Computed values

hexagonal Ba3Sb2P (#189), temperature: 600, carriers: electrons, doping: 19 / AMSET, without screening, in r²SCAN with spin-orbit coupling / AMSET-calculated electron mobility μe at 600 K: 39 cm² V⁻¹ s⁻¹ / S (AMSET, ne = 10¹⁹ cm⁻³, T = 600 K): -353 μV/K / peak n-type thermoelectric power factor S²σ at 600 K from AMSET: 17.4 μW/(cm K²)
hexagonal indium monotelluride (InTe) (#194) / AMSET without the carriers' screening of phonons (r²SCAN's bands fitted to HSE06's, with spin-orbit coupling) / AMSET-calculated electron mobility μe at 600 K: 100 cm² V⁻¹ s⁻¹ / peak n-type thermoelectric power factor S²σ at 600 K from AMSET: 24.0 μW/(cm K²) / S (AMSET, ne = 10¹⁹ cm⁻³, T = 600 K): -330 μV/K / peak n-type ZT at 600 K with an assumed lattice thermal conductivity: 0.88 / AMSET electron mobility along the second-best axis at 600 K: 92 cm² V⁻¹ s⁻¹ / polar optical phonon scattering rate of electrons in the pure crystal at 600 K: 56.7 per ps
orthorhombic BaIn2Te4 (#66) / AMSET without the carriers' screening of phonons (r²SCAN's bands fitted to HSE06's, with spin-orbit coupling) / AMSET-calculated electron mobility μe at 600 K: 43 cm² V⁻¹ s⁻¹ / peak n-type thermoelectric power factor S²σ at 600 K from AMSET: 6.0 μW/(cm K²) / S (AMSET, ne = 10¹⁹ cm⁻³, T = 600 K): -250 μV/K / peak n-type ZT at 600 K with an assumed lattice thermal conductivity: 0.25 / AMSET electron mobility along the second-best axis at 600 K: 42 cm² V⁻¹ s⁻¹ / polar optical phonon scattering rate of electrons in the pure crystal at 600 K: 128.9 per ps
trigonal CaZn2P2 (#164) / AMSET without the carriers' screening of phonons (r²SCAN's bands fitted to HSE06's, with spin-orbit coupling) / AMSET-calculated electron mobility μe at 600 K: 46 cm² V⁻¹ s⁻¹ / peak n-type thermoelectric power factor S²σ at 600 K from AMSET: 28.5 μW/(cm K²) / S (AMSET, ne = 10¹⁹ cm⁻³, T = 600 K): -394 μV/K / peak n-type ZT at 600 K with an assumed lattice thermal conductivity: 0.91 / AMSET electron mobility along the second-best axis at 600 K: 65 cm² V⁻¹ s⁻¹ / polar optical phonon scattering rate of electrons in the pure crystal at 600 K: 101.1 per ps
MgZn4S5 (I-4), temperature: 600, bands: hse06, carriers: electrons, doping: 19 / AMSET without the carriers' screening of phonons (r²SCAN's bands fitted to HSE06's, with spin-orbit coupling) / AMSET-calculated electron mobility μe at 600 K: 68 cm² V⁻¹ s⁻¹ / AMSET electron mobility along the second-best axis at 600 K: 68 cm² V⁻¹ s⁻¹ / POP share of the total electron scattering rate at 600 K (pure crystal): 95 % / polar optical phonon scattering rate of electrons in the pure crystal at 600 K: 105.0 per ps / electron drift mobility μ computed using AMSET at a carrier density of 10¹⁹ cm⁻³ and 600 K: 50 cm² V⁻¹ s⁻¹ / AMSET n-type conductivity at 600 K for n = 10¹⁹ cm⁻³: 80 S/cm
tetragonal ordered Mg0.2Zn0.8Se (#82), temperature: 600, bands: hse06, carriers: electrons, doping: 19 / AMSET without the carriers' screening of phonons (r²SCAN's bands fitted to HSE06's, with spin-orbit coupling) / AMSET-calculated electron mobility μe at 600 K: 120 cm² V⁻¹ s⁻¹ / AMSET electron mobility along the second-best axis at 600 K: 120 cm² V⁻¹ s⁻¹ / POP share of the total electron scattering rate at 600 K (pure crystal): 97 % / polar optical phonon scattering rate of electrons in the pure crystal at 600 K: 85.0 per ps / electron drift mobility μ computed using AMSET at a carrier density of 10¹⁹ cm⁻³ and 600 K: 90 cm² V⁻¹ s⁻¹ / AMSET n-type conductivity at 600 K for n = 10¹⁹ cm⁻³: 144 S/cm
Cd2ZnS3 (Imm2) / AMSET without the carriers' screening of phonons (r²SCAN's bands fitted to HSE06's, with spin-orbit coupling) / AMSET-calculated electron mobility μe at 600 K: 79 cm² V⁻¹ s⁻¹ / peak n-type thermoelectric power factor S²σ at 600 K from AMSET: 3.5 μW/(cm K²) / S (AMSET, ne = 10¹⁹ cm⁻³, T = 600 K): -183 μV/K / peak n-type ZT at 600 K with an assumed lattice thermal conductivity: 0.18 / AMSET electron mobility along the second-best axis at 600 K: 78 cm² V⁻¹ s⁻¹ / polar optical phonon scattering rate of electrons in the pure crystal at 600 K: 106.4 per ps
chalcopyrite magnesium silicon arsenide (#122), temperature: 600, carriers: electrons, doping: 19 / AMSET, without screening, in r²SCAN with spin-orbit coupling / AMSET-calculated electron mobility μe at 600 K: 109 cm² V⁻¹ s⁻¹ / S (AMSET, ne = 10¹⁹ cm⁻³, T = 600 K): -269 μV/K / peak n-type thermoelectric power factor S²σ at 600 K from AMSET: 15.3 μW/(cm K²)
orthorhombic LaRhSe3 (#62), temperature: 600, carriers: electrons, doping: 19 / AMSET, without screening, in r²SCAN with spin-orbit coupling / AMSET-calculated electron mobility μe at 600 K: 15 cm² V⁻¹ s⁻¹ / S (AMSET, ne = 10¹⁹ cm⁻³, T = 600 K): -339 μV/K / peak n-type thermoelectric power factor S²σ at 600 K from AMSET: 24.5 μW/(cm K²)
ottemannite Sn2S3 (Pnma) / AMSET without the carriers' screening of phonons (r²SCAN's bands fitted to HSE06's, with spin-orbit coupling) / AMSET-calculated electron mobility μe at 600 K: 13 cm² V⁻¹ s⁻¹ / peak n-type thermoelectric power factor S²σ at 600 K from AMSET: 16.3 μW/(cm K²) / S (AMSET, ne = 10¹⁹ cm⁻³, T = 600 K): -463 μV/K / peak n-type ZT at 600 K with an assumed lattice thermal conductivity: 0.71 / AMSET electron mobility along the second-best axis at 600 K: 14 cm² V⁻¹ s⁻¹ / polar optical phonon scattering rate of electrons in the pure crystal at 600 K: 224.2 per ps
hexagonal LaHBr2 (#194) / AMSET without the carriers' screening of phonons (r²SCAN's bands fitted to HSE06's, with spin-orbit coupling) / AMSET-calculated electron mobility μe at 600 K: 4 cm² V⁻¹ s⁻¹ / peak n-type thermoelectric power factor S²σ at 600 K from AMSET: 2.8 μW/(cm K²) / S (AMSET, ne = 10¹⁹ cm⁻³, T = 600 K): -365 μV/K / peak n-type ZT at 600 K with an assumed lattice thermal conductivity: 0.12 / AMSET electron mobility along the second-best axis at 600 K: 6 cm² V⁻¹ s⁻¹ / polar optical phonon scattering rate of electrons in the pure crystal at 600 K: 377.0 per ps
orthorhombic lithium thiogallate (LiGaS2) (#33) / AMSET without the carriers' screening of phonons (r²SCAN's bands fitted to HSE06's, with spin-orbit coupling) / AMSET-calculated electron mobility μe at 600 K: 24 cm² V⁻¹ s⁻¹ / peak n-type thermoelectric power factor S²σ at 600 K from AMSET: 2.5 μW/(cm K²) / S (AMSET, ne = 10¹⁹ cm⁻³, T = 600 K): -262 μV/K / peak n-type ZT at 600 K with an assumed lattice thermal conductivity: 0.14 / AMSET electron mobility along the second-best axis at 600 K: 25 cm² V⁻¹ s⁻¹ / polar optical phonon scattering rate of electrons in the pure crystal at 600 K: 146.1 per ps
Re2SeS3 (P-1) / AMSET without the carriers' screening of phonons (r²SCAN's bands fitted to HSE06's, with spin-orbit coupling) / AMSET-calculated electron mobility μe at 600 K: 262 cm² V⁻¹ s⁻¹ / peak n-type thermoelectric power factor S²σ at 600 K from AMSET: 25.5 μW/(cm K²) / S (AMSET, ne = 10¹⁹ cm⁻³, T = 600 K): -410 μV/K / peak n-type ZT at 600 K with an assumed lattice thermal conductivity: 1.20 / AMSET electron mobility along the second-best axis at 600 K: 342 cm² V⁻¹ s⁻¹ / polar optical phonon scattering rate of electrons in the pure crystal at 600 K: 4.8 per ps
monoclinic Ag2ZnGeS4 (#7), temperature: 600, bands: hse06, carriers: electrons, doping: 19 / AMSET without the carriers' screening of phonons (r²SCAN's bands fitted to HSE06's, with spin-orbit coupling) / AMSET-calculated electron mobility μe at 600 K: 84 cm² V⁻¹ s⁻¹ / AMSET electron mobility along the second-best axis at 600 K: 82 cm² V⁻¹ s⁻¹ / POP share of the total electron scattering rate at 600 K (pure crystal): 94 % / polar optical phonon scattering rate of electrons in the pure crystal at 600 K: 85.4 per ps / electron drift mobility μ computed using AMSET at a carrier density of 10¹⁹ cm⁻³ and 600 K: 65 cm² V⁻¹ s⁻¹ / AMSET n-type conductivity at 600 K for n = 10¹⁹ cm⁻³: 103 S/cm
monoclinic zinc diarsenide / AMSET without the carriers' screening of phonons (r²SCAN's bands fitted to HSE06's, with spin-orbit coupling) / AMSET-calculated electron mobility μe at 600 K: 334 cm² V⁻¹ s⁻¹ / S (AMSET, ne = 10¹⁹ cm⁻³, T = 600 K): -223 μV/K / AMSET electron mobility along the second-best axis at 600 K: 236 cm² V⁻¹ s⁻¹ / polar optical phonon scattering rate of electrons in the pure crystal at 600 K: 20.1 per ps / POP share of the total electron scattering rate at 600 K (pure crystal): 90 % / AMSET n-type conductivity at 600 K for n = 10¹⁹ cm⁻³: 283 S/cm
trigonal ordered Mg0.5Cd0.5Se0.5S0.5 (#156) / AMSET without the carriers' screening of phonons (r²SCAN's bands fitted to HSE06's, with spin-orbit coupling) / AMSET-calculated electron mobility μe at 600 K: 69 cm² V⁻¹ s⁻¹ / peak n-type thermoelectric power factor S²σ at 600 K from AMSET: 3.1 μW/(cm K²) / S (AMSET, ne = 10¹⁹ cm⁻³, T = 600 K): -184 μV/K / peak n-type ZT at 600 K with an assumed lattice thermal conductivity: 0.16 / AMSET electron mobility along the second-best axis at 600 K: 69 cm² V⁻¹ s⁻¹ / polar optical phonon scattering rate of electrons in the pure crystal at 600 K: 120.9 per ps
BaCuScS3 (Cmcm) / AMSET without the carriers' screening of phonons (r²SCAN's bands fitted to HSE06's, with spin-orbit coupling) / AMSET-calculated electron mobility μe at 600 K: 10 cm² V⁻¹ s⁻¹ / peak n-type thermoelectric power factor S²σ at 600 K from AMSET: 3.9 μW/(cm K²) / S (AMSET, ne = 10¹⁹ cm⁻³, T = 600 K): -334 μV/K / peak n-type ZT at 600 K with an assumed lattice thermal conductivity: 0.19 / AMSET electron mobility along the second-best axis at 600 K: 7 cm² V⁻¹ s⁻¹ / polar optical phonon scattering rate of electrons in the pure crystal at 600 K: 271.4 per ps
Ba4In6O13 (Iba2) / AMSET without the carriers' screening of phonons (r²SCAN's bands fitted to HSE06's, with spin-orbit coupling) / AMSET-calculated electron mobility μe at 600 K: 19 cm² V⁻¹ s⁻¹ / peak n-type thermoelectric power factor S²σ at 600 K from AMSET: 1.6 μW/(cm K²) / S (AMSET, ne = 10¹⁹ cm⁻³, T = 600 K): -217 μV/K / peak n-type ZT at 600 K with an assumed lattice thermal conductivity: 0.08 / AMSET electron mobility along the second-best axis at 600 K: 19 cm² V⁻¹ s⁻¹ / polar optical phonon scattering rate of electrons in the pure crystal at 600 K: 287.6 per ps
monoclinic CuZnGaSe3 (#8), temperature: 600, bands: hse06, carriers: electrons, doping: 19 / AMSET without the carriers' screening of phonons (r²SCAN's bands fitted to HSE06's, with spin-orbit coupling) / AMSET-calculated electron mobility μe at 600 K: 280 cm² V⁻¹ s⁻¹ / AMSET electron mobility along the second-best axis at 600 K: 285 cm² V⁻¹ s⁻¹ / POP share of the total electron scattering rate at 600 K (pure crystal): 95 % / polar optical phonon scattering rate of electrons in the pure crystal at 600 K: 40.0 per ps / electron drift mobility μ computed using AMSET at a carrier density of 10¹⁹ cm⁻³ and 600 K: 180 cm² V⁻¹ s⁻¹ / AMSET n-type conductivity at 600 K for n = 10¹⁹ cm⁻³: 288 S/cm
Sb2SeS2 (R-3m) / AMSET without the carriers' screening of phonons (r²SCAN's bands fitted to HSE06's, with spin-orbit coupling) / AMSET-calculated electron mobility μe at 600 K: 56 cm² V⁻¹ s⁻¹ / peak n-type thermoelectric power factor S²σ at 600 K from AMSET: 5.4 μW/(cm K²) / S (AMSET, ne = 10¹⁹ cm⁻³, T = 600 K): -236 μV/K / peak n-type ZT at 600 K with an assumed lattice thermal conductivity: 0.27 / AMSET electron mobility along the second-best axis at 600 K: 81 cm² V⁻¹ s⁻¹ / polar optical phonon scattering rate of electrons in the pure crystal at 600 K: 111.6 per ps
cubic ordered Mg0.75Hg0.25Te (#215) / AMSET without the carriers' screening of phonons (r²SCAN's bands fitted to HSE06's, with spin-orbit coupling) / AMSET-calculated electron mobility μe at 600 K: 68 cm² V⁻¹ s⁻¹ / peak n-type thermoelectric power factor S²σ at 600 K from AMSET: 5.6 μW/(cm K²) / S (AMSET, ne = 10¹⁹ cm⁻³, T = 600 K): -222 μV/K / peak n-type ZT at 600 K with an assumed lattice thermal conductivity: 0.26 / AMSET electron mobility along the second-best axis at 600 K: 68 cm² V⁻¹ s⁻¹ / polar optical phonon scattering rate of electrons in the pure crystal at 600 K: 132.7 per ps
cubic Si3As4 (#215) / AMSET without the carriers' screening of phonons (r²SCAN's bands fitted to HSE06's, with spin-orbit coupling) / AMSET-calculated electron mobility μe at 600 K: 390 cm² V⁻¹ s⁻¹ / peak n-type thermoelectric power factor S²σ at 600 K from AMSET: 67.1 μW/(cm K²) / S (AMSET, ne = 10¹⁹ cm⁻³, T = 600 K): -358 μV/K / peak n-type ZT at 600 K with an assumed lattice thermal conductivity: 1.77 / AMSET electron mobility along the second-best axis at 600 K: 390 cm² V⁻¹ s⁻¹ / polar optical phonon scattering rate of electrons in the pure crystal at 600 K: 10.0 per ps
tetragonal ordered CuGa0.5Al0.5Se2 (#82) / AMSET without the carriers' screening of phonons (r²SCAN's bands fitted to HSE06's, with spin-orbit coupling) / AMSET-calculated electron mobility μe at 600 K: 263 cm² V⁻¹ s⁻¹ / peak n-type thermoelectric power factor S²σ at 600 K from AMSET: 7.2 μW/(cm K²) / S (AMSET, ne = 10¹⁹ cm⁻³, T = 600 K): -164 μV/K / peak n-type ZT at 600 K with an assumed lattice thermal conductivity: 0.34 / AMSET electron mobility along the second-best axis at 600 K: 256 cm² V⁻¹ s⁻¹ / polar optical phonon scattering rate of electrons in the pure crystal at 600 K: 37.5 per ps
rhombohedral ordered ZnTe0.5Se0.5 (#160) / AMSET without the carriers' screening of phonons (r²SCAN's bands fitted to HSE06's, with spin-orbit coupling) / AMSET-calculated electron mobility μe at 600 K: 160 cm² V⁻¹ s⁻¹ / peak n-type thermoelectric power factor S²σ at 600 K from AMSET: 4.8 μW/(cm K²) / S (AMSET, ne = 10¹⁹ cm⁻³, T = 600 K): -159 μV/K / peak n-type ZT at 600 K with an assumed lattice thermal conductivity: 0.24 / AMSET electron mobility along the second-best axis at 600 K: 164 cm² V⁻¹ s⁻¹ / polar optical phonon scattering rate of electrons in the pure crystal at 600 K: 67.2 per ps
rhombohedral Bi2GeTe4 (#166) / AMSET without the carriers' screening of phonons (r²SCAN's bands fitted to HSE06's, with spin-orbit coupling) / AMSET-calculated electron mobility μe at 600 K: 112 cm² V⁻¹ s⁻¹ / peak n-type thermoelectric power factor S²σ at 600 K from AMSET: 18.8 μW/(cm K²) / S (AMSET, ne = 10¹⁹ cm⁻³, T = 600 K): -146 μV/K / peak n-type ZT at 600 K with an assumed lattice thermal conductivity: 0.43 / AMSET electron mobility along the second-best axis at 600 K: 159 cm² V⁻¹ s⁻¹ / polar optical phonon scattering rate of electrons in the pure crystal at 600 K: 78.1 per ps
half-Heusler LiAlSi / AMSET without the carriers' screening of phonons (r²SCAN's bands fitted to HSE06's, with spin-orbit coupling) / AMSET-calculated electron mobility μe at 600 K: 240 cm² V⁻¹ s⁻¹ / peak n-type thermoelectric power factor S²σ at 600 K from AMSET: 41.4 μW/(cm K²) / S (AMSET, ne = 10¹⁹ cm⁻³, T = 600 K): -317 μV/K / peak n-type ZT at 600 K with an assumed lattice thermal conductivity: 1.30 / AMSET electron mobility along the second-best axis at 600 K: 240 cm² V⁻¹ s⁻¹ / polar optical phonon scattering rate of electrons in the pure crystal at 600 K: 20.7 per ps
tetragonal Cd2SiS4 (#82), temperature: 600, bands: hse06, carriers: electrons, doping: 19 / AMSET without the carriers' screening of phonons (r²SCAN's bands fitted to HSE06's, with spin-orbit coupling) / AMSET-calculated electron mobility μe at 600 K: 35 cm² V⁻¹ s⁻¹ / AMSET electron mobility along the second-best axis at 600 K: 37 cm² V⁻¹ s⁻¹ / POP share of the total electron scattering rate at 600 K (pure crystal): 95 % / polar optical phonon scattering rate of electrons in the pure crystal at 600 K: 160.8 per ps / electron drift mobility μ computed using AMSET at a carrier density of 10¹⁹ cm⁻³ and 600 K: 30 cm² V⁻¹ s⁻¹ / AMSET n-type conductivity at 600 K for n = 10¹⁹ cm⁻³: 48 S/cm
tetragonal ordered Hg0.5Cd0.25Zn0.25S (#121) / AMSET without the carriers' screening of phonons (r²SCAN's bands fitted to HSE06's, with spin-orbit coupling) / AMSET-calculated electron mobility μe at 600 K: 88 cm² V⁻¹ s⁻¹ / peak n-type thermoelectric power factor S²σ at 600 K from AMSET: 2.8 μW/(cm K²) / S (AMSET, ne = 10¹⁹ cm⁻³, T = 600 K): -153 μV/K / peak n-type ZT at 600 K with an assumed lattice thermal conductivity: 0.15 / AMSET electron mobility along the second-best axis at 600 K: 87 cm² V⁻¹ s⁻¹ / polar optical phonon scattering rate of electrons in the pure crystal at 600 K: 125.2 per ps
rhombohedral CsInI2 (#166), temperature: 600, bands: hse06, carriers: electrons, doping: 19 / AMSET without the carriers' screening of phonons (r²SCAN's bands fitted to HSE06's, with spin-orbit coupling) / AMSET-calculated electron mobility μe at 600 K: 4 cm² V⁻¹ s⁻¹ / AMSET electron mobility along the second-best axis at 600 K: 6 cm² V⁻¹ s⁻¹ / POP share of the total electron scattering rate at 600 K (pure crystal): 98 % / polar optical phonon scattering rate of electrons in the pure crystal at 600 K: 757.5 per ps / electron drift mobility μ computed using AMSET at a carrier density of 10¹⁹ cm⁻³ and 600 K: 4 cm² V⁻¹ s⁻¹ / AMSET n-type conductivity at 600 K for n = 10¹⁹ cm⁻³: 7 S/cm
SiBr2Cl (C2/m) / AMSET without the carriers' screening of phonons (r²SCAN's bands fitted to HSE06's, with spin-orbit coupling) / AMSET-calculated electron mobility μe at 600 K: 7 cm² V⁻¹ s⁻¹ / peak n-type thermoelectric power factor S²σ at 600 K from AMSET: 1.7 μW/(cm K²) / S (AMSET, ne = 10¹⁹ cm⁻³, T = 600 K): -382 μV/K / peak n-type ZT at 600 K with an assumed lattice thermal conductivity: 0.10 / AMSET electron mobility along the second-best axis at 600 K: 8 cm² V⁻¹ s⁻¹ / polar optical phonon scattering rate of electrons in the pure crystal at 600 K: 189.9 per ps
tetragonal BeCdSi2As4 (#82) / AMSET without the carriers' screening of phonons (r²SCAN's bands fitted to HSE06's, with spin-orbit coupling) / AMSET-calculated electron mobility μe at 600 K: 158 cm² V⁻¹ s⁻¹ / peak n-type thermoelectric power factor S²σ at 600 K from AMSET: 65.0 μW/(cm K²) / S (AMSET, ne = 10¹⁹ cm⁻³, T = 600 K): -419 μV/K / peak n-type ZT at 600 K with an assumed lattice thermal conductivity: 1.85 / AMSET electron mobility along the second-best axis at 600 K: 147 cm² V⁻¹ s⁻¹ / polar optical phonon scattering rate of electrons in the pure crystal at 600 K: 23.6 per ps
monoclinic ordered AgGaSe0.5S1.5 (#5) / AMSET without the carriers' screening of phonons (r²SCAN's bands fitted to HSE06's, with spin-orbit coupling) / AMSET-calculated electron mobility μe at 600 K: 109 cm² V⁻¹ s⁻¹ / peak n-type thermoelectric power factor S²σ at 600 K from AMSET: 4.5 μW/(cm K²) / S (AMSET, ne = 10¹⁹ cm⁻³, T = 600 K): -180 μV/K / peak n-type ZT at 600 K with an assumed lattice thermal conductivity: 0.22 / AMSET electron mobility along the second-best axis at 600 K: 107 cm² V⁻¹ s⁻¹ / polar optical phonon scattering rate of electrons in the pure crystal at 600 K: 76.9 per ps